DFT results

Within r²SCAN, MoW2Ge3Si3 (Amm2) is found to have an average distance between Mo and its 10 nearest neighbours of 2.661 Å.